Crystal, Space group, System, Functional, Remark, Result
Co, "P63/mmc, No. 194", "(0001) cleavage through a layer of substitutional Fe on Co sites, 1 Fe per 4 primitive in-plane unit cells (planar density 4.78 × 10¹⁴ cm⁻²), electrically neutral cell, fracture plane between layers initially 1.98 Å apart", GGA-PBEsol, -, decohesion stress at 2.2 Å opening without atomic relaxation 6.20 GPa
Si, "Fd-3m, No. 227", "(100) cleavage through a layer of substitutional Bi on Si sites, 1 Bi per 4 primitive in-plane unit cells (planar density 1.69 × 10¹⁴ cm⁻²), electrically neutral cell, fracture plane between layers initially 1.36 Å apart", r²SCAN, -, decohesion stress at 2.2 Å opening without atomic relaxation 4.44 GPa
Cu, "Fm-3m, No. 225", "brittle cleavage on a (111) plane containing an interstitial fluorine layer, 1 F per 4 primitive in-plane unit cells (planar density 4.52 × 10¹⁴ cm⁻²), electrically neutral cell, fracture plane between layers initially 2.06 Å apart", r²SCAN, -, decohesion stress at 0.25 Å opening without atomic relaxation 6.94 GPa; decohesion stress at 0.45 Å opening without atomic relaxation 8.38 GPa; decohesion stress at 0.65 Å opening without atomic relaxation 8.04 GPa; decohesion stress at 0.9 Å opening without atomic relaxation 7.01 GPa; decohesion stress at 1.4 Å opening without atomic relaxation 4.34 GPa; decohesion stress at 2.2 Å opening without atomic relaxation 1.68 GPa
MoSi2, "I4/mmm, No. 139", "cleavage fracture on (111) planes, C11b-type structure, split across a 0.37 Å interlayer gap, exposing silicon on each face", r²SCAN, -, decohesion stress at 1.4 Å opening without atomic relaxation 19.1 GPa; decohesion stress at 1.9 Å opening without atomic relaxation 8.25 GPa; decohesion stress at 2.6 Å opening without atomic relaxation 2.72 GPa; decohesion stress at 3.6 Å opening without atomic relaxation 0.76 GPa
La2O3, "P-3m1, No. 164", "cleavage fracture on (0001) planes, A-type structure, cut between atomic planes 1.79 Å apart, with O outermost on both sides", r²SCAN, -, decohesion stress at 1.4 Å opening without atomic relaxation 4.81 GPa; decohesion stress at 1.9 Å opening without atomic relaxation 2.22 GPa; decohesion stress at 2.6 Å opening without atomic relaxation 0.72 GPa; decohesion stress at 3.6 Å opening without atomic relaxation 0.16 GPa
SiC, "P63mc, No. 186", "brittle cleavage on a (0001) plane containing an interstitial hydrogen layer, 4H phase, planar H concentration 24.4 at./nm², i.e. 2 per primitive surface unit cell, electrically neutral cell, plane spacing d = 1.89 Å at the cut, Si termination facing C termination", r²SCAN, the guests by themselves already part the crystal, decohesion stress at 2.2 Å opening without atomic relaxation 0.14 GPa
Rh, Fm-3m, "cleavage through a sheet of Al on Rh sites in the (111) plane, 4.0 Al per nm² or 1 per 4 primitive cells of the plane, neutral cell, cut between atomic planes 2.19 Å apart", r²SCAN, -, decohesion stress at 0.25 Å opening without atomic relaxation 28.9 GPa; decohesion stress at 0.45 Å opening without atomic relaxation 34.3 GPa; decohesion stress at 0.65 Å opening without atomic relaxation 32.4 GPa; decohesion stress at 0.9 Å opening without atomic relaxation 26.5 GPa; decohesion stress at 1.4 Å opening without atomic relaxation 14.8 GPa; decohesion stress at 2.2 Å opening without atomic relaxation 4.86 GPa
Zn, "P63/mmc, No. 194", "cleavage fracture on (10-10) planes, cleaved between atomic layers spaced 1.51 Å apart", r²SCAN, -, decohesion stress at 0.15 Å opening without atomic relaxation 9.30 GPa; decohesion stress at 0.3 Å opening without atomic relaxation 13.7 GPa; decohesion stress at 0.45 Å opening without atomic relaxation 15.5 GPa; decohesion stress at 0.53 Å opening without atomic relaxation 15.8 GPa; decohesion stress at 0.6 Å opening without atomic relaxation 15.4 GPa; decohesion stress at 0.8 Å opening without atomic relaxation 12.6 GPa
AlTi, "P4/mmm, No. 123", "cleavage fracture on (111) planes, L10 phase, interplanar spacing 2.31 Å at the cut, each face terminated by both Ti and Al", r²SCAN, r2SCAN probably overstates the clean faces' magnetism, decohesion stress at 1.05 Å opening without atomic relaxation 19.2 GPa; decohesion stress at 1.4 Å opening without atomic relaxation 12.5 GPa; decohesion stress at 1.9 Å opening without atomic relaxation 6.69 GPa; decohesion stress at 2.6 Å opening without atomic relaxation 2.65 GPa; decohesion stress at 3.6 Å opening without atomic relaxation 0.64 GPa
Al3Ta, "I4/mmm, No. 139", "cleavage fracture on (001) planes, D022 structure, cut between atomic planes 2.12 Å apart, with Al outermost on one side and Ta and Al on the other", r²SCAN, -, decohesion stress at 0.15 Å opening without atomic relaxation 14.7 GPa; decohesion stress at 0.3 Å opening without atomic relaxation 24.0 GPa; decohesion stress at 0.45 Å opening without atomic relaxation 29.0 GPa; decohesion stress at 0.6 Å opening without atomic relaxation 30.8 GPa; decohesion stress at 0.65 Å opening without atomic relaxation 31.0 GPa; decohesion stress at 0.8 Å opening without atomic relaxation 30.1 GPa
AlRu, "Pm-3m, No. 221", "cleavage fracture on (111) planes, cleaved between atomic layers 0.86 Å apart, one surface Ru-terminated and the other Al-terminated", r²SCAN, r2SCAN probably overstates the clean faces' magnetism, decohesion stress at 0.15 Å opening without atomic relaxation 18.5 GPa; decohesion stress at 0.3 Å opening without atomic relaxation 29.0 GPa; decohesion stress at 0.45 Å opening without atomic relaxation 34.3 GPa; decohesion stress at 0.6 Å opening without atomic relaxation 36.3 GPa; decohesion stress at 0.64 Å opening without atomic relaxation 36.4 GPa; decohesion stress at 0.8 Å opening without atomic relaxation 35.4 GPa
Al, Fm-3m, "cleavage on the (210) plane, cut between atomic planes 0.89 Å apart", r²SCAN, -, decohesion stress at 0.15 Å opening without atomic relaxation 7.56 GPa; decohesion stress at 0.3 Å opening without atomic relaxation 11.9 GPa; decohesion stress at 0.45 Å opening without atomic relaxation 14.0 GPa; decohesion stress at 0.6 Å opening without atomic relaxation 14.6 GPa; decohesion stress at 0.8 Å opening without atomic relaxation 13.7 GPa; decohesion stress at 1.05 Å opening without atomic relaxation 11.2 GPa